Within MACE-MPA-0 (machine-learned potential), GaAlAs2 (F-43m) is found to have an energy difference ΔE with respect to the R3m ordered configuration of 0.154 meV per atom.